bare ($\bar{1}$11) surface of monoclinic HfO$_2$, surface Hf atom (bonded to 6 O, and to O of the adsorbate; 1.1 Å below the adsorbate-free surface's top heavy atom) beside intact adsorbed SiMe3(OMe), 0.76 nm⁻² coverage
functional: PBEsol ΔSCF on r2SCAN+rVV10 geometries
remark: its lab check passed, but had no case like this; less sure for a transition metal in a compound
Hf 4f7/2 chemical shift referenced to the substrate's own Hf 4f7/2 line: 0.31 eV